First-principles data

Q: What does r2SCAN give for V(Sr)[0] in Sr3SeF3 [R-3, rhombohedral] (Sr-rich)?
A: The formation energy E_f is 1.76 eV.

Task: estimate the r2SCAN result for Sb on Ge's site next to interstitial H in rutile GeO2 [P42/mnm] (remark: at or just beyond a band edge in HSE06).
Answer: E(2+/0) - E_VBM 2.85 eV